Crystal  Space group  System  Method  Result
Rb2HOBr  P21/m, #11  uniaxial strain ε = +1% along [001]  GGA-PBEsol  min. optical phonon freq. at Γ (imag. as negative) 32.70 cm⁻¹; mean electronic dielectric constant ε∞ 2.605; long-wavelength refractive index n∞ averaged over polarisation directions 1.614
VW4  R-3m, #166  -  HSE  density of electronic states g(E) within roughly 0.2 eV on either side of the Fermi level 0.326 states/eV per atom
NbMoS3Se  P3m1, #156  uniaxial strain ε = +1.5% along [11-20]  LDA  density of electronic states g(E) within roughly 0.2 eV on either side of the Fermi level 0.461 states/eV per atom; E_strained − E_unstrained 2.033 meV atom⁻¹; uniaxial stress (+ tensile, − compressive) 2.573 GPa
Sc2BN3  C2/m  -  r2SCAN+D3(BJ)-ATM  V/N 10.7 Å³ per atom